DFT results

crystal & case & method & remark & result \\
\hline
a-InZnO (In:Zn = 1:1) & In atom (bonded to 5 O; to 6 O without the defect; 2.38 Å from the defect) at an O vacancy (charge +2; the missing O was bonded to 3 In and 1 Zn; nearest metals Zn at 2.1 Å, In at 2.4 Å, In at 2.6 Å, In at 2.7 Å and Zn at 2.8 Å) & HSE06 on r²SCAN geometries & such values missed their lab check, which had only other elements; a learned potential made the glass & ¹¹⁵In nuclear quadrupole coupling constant (C_Q) -130 MHz \\
hydroxyl-covered hexagonal La$_2$O$_3$(0001) bearing 10.0 OH groups per square nanometer & O atom (in CH3O3S; bonded to S, and to 2 La of the surface; accepting an H bond from O) of the adsorbed product of the step OH* + MeSO3H → O3SMe* + H2O, coverage 0.83 per nm² & HSE06 ΔSCF on r²SCAN+rVV10 geometries & its lab check passed, but had no case like this; one of several forms of this termination; the surface is metastable, as it has a lower form; the substrate's O line converged slowly; the product may have lower forms; a little less sure, as it converged slowly & O 1s binding energy shift relative to the substrate peak 4.13 eV \\
Cu (111), bare & dichlorobis(cyclopentadienyl)hafnium adsorbed on a full inhibitor layer of butanethiol (bound by BuSH → C4H9S* + ½ H2; 6.1 per nm²), 1.48 nm² cell & rev-vdW-DF2//r²SCAN+rVV10 & not checked against measurements & molecular E$_{ads}$, negative for exothermic adsorption -0.43 eV \\
amorphous InGaZnO4 (cooled at 3 K/ps) & O atom (neighbours Ga at 1.85 Å (which has 3 O), In at 2.19 Å (5 O), In at 2.20 Å (6 O); 3.21 Å from the defect) at an O vacancy (charge +1; the missing O was bonded to 1 Ga and 3 Zn; nearest metals Ga at 1.9 Å, Zn at 2.1 Å, Zn at 2.8 Å, Zn at 3.1 Å and Ga at 3.3 Å) & HSE06 on r²SCAN geometries & a learned potential made the glass; it may ionize in a larger cell; this form is never the stable one in HSE06 & s-orbital spin population in the atom's PAW sphere 0.005 electrons; p-projected spin density integrated over the atomic PAW sphere 0.052 electrons \\
reaction Rh(Me-amd)(CO)2(g) + NH3(g) → Rh(s) + 3 HCN(g) + 2 CO(g) + 5/2 H2(g) + CH4(g) & Me-amd: N,N'-dimethylacetamidinate & r²SCAN+rVV10//rev-vdW-DF2 & this method missed its lab check, putting depositions too far uphill & ΔE$_{el}$ for the reaction 6.52 eV; Gibbs free energy change at 200 °C for gaseous reactants and products each at 1 bar 1.34 eV; Gibbs free energy change at 300 °C for gaseous reactants and products each at 1 bar 0.45 eV; Gibbs free energy change at 400 °C for gaseous reactants and products each at 1 bar -0.44 eV \\
polar orthorhombic (Pca21) HfO$_2$ with Al on 6.25% of the cation sites and compensating vacancies on 1.56% of the O sites & (001) film at -1% biaxial strain, one quasi-random Hf30Al2O63 cell, uniform polarization reversal with oxygen crossing the cation planes, through Pbcm & r²SCAN+rVV10 & - & average displacement of the anions with respect to the cations 0.730 Å; average dynamical charge per anion along the switching path -2.00 e \\
reaction Al(N(CH3)2)2(MeCp)* → Al(N(CH3)2)(MeCp)* + N(CH3)2* on Al/Sc-terminated Al3Sc(111) & - & rev-vdW-DF2 & this method puts whole depositions too far uphill & reaction energy with each species adsorbed separately -0.17 eV \\
CH$_3$C/Ir(211) & 1.09 nm² cell & r²SCAN+rVV10//rev-vdW-DF2 & a forced packing, past saturation & mean energy of formation per adsorbate from CH$_4$(g) and H$_2$(g) at 12.8 per nm² 2.18 eV \\
interfacial C in the Ir(111)/SiO$_2$(0001) coincidence interface (crystalline SiO$_2$, α-quartz structure, O-terminated) & most stable interstitial site, one solute atom per 0.83 nm², matched at 13:4 surface cells, rotated by 13.9°, SiO2 strained by -0.4% and -0.4% & r2SCAN & not checked against measurements; an idealized interface, with no sites tried inside the SiO2; the partner has distorted; an atom of the other material was displaced & solute binding energy relative to an interstitial site in bulk Ir, negative if bound -2.61 eV \\
amorphous Al$_2$O$_3$ surface bearing 7.2 OH groups per nm² & butylphosphonic acid adsorbed, 1.11 nm² cell & rev-vdW-DF2//r²SCAN+rVV10 & not checked against measurements; one patch of a glass that a learned potential made; the slab has a lower form & molecular E$_{ads}$, negative for exothermic adsorption -2.40 eV \\
amorphous oxide with a metal composition of In:Ga:Zn = 5:1:6 & Zn atom (bonded to 3 O; 2.61 Å from the defect) at interstitial H (charge -1; as a hydroxyl; nearest metals In at 2.6 Å, Zn at 2.6 Å, In at 2.7 Å, Zn at 2.7 Å and In at 2.8 Å) & LAK on r²SCAN geometries & such values missed their lab check; a learned potential made the glass; the structure isn't a minimum in HSE06; it may ionize in a larger cell; metals trap two of the electrons, and in HSE06 such forms are almost never as stable as charge +1 & ⁶⁷Zn quadrupolar coupling constant C_Q 53.7 MHz \\
Mo(110)-(2×1) with 0.5 ML of O in threefold hollow sites & C atom (in C8H10O2Ru; bonded to 2 H, C and Ru; one of 2 alike) of reacted tricarbonyl(2,3-dimethylbutadiene)ruthenium (split into C8H10O2Ru (on Mo and O) and CO (on Mo)), coverage 0.89 per nm² & r²SCAN ΔSCF on r²SCAN+rVV10 geometries & its lab check passed, but had no case like this; other products may be lower & C 1s XPS peak position on a Fermi-referenced binding-energy scale calibrated with one measured line 283.86 eV \\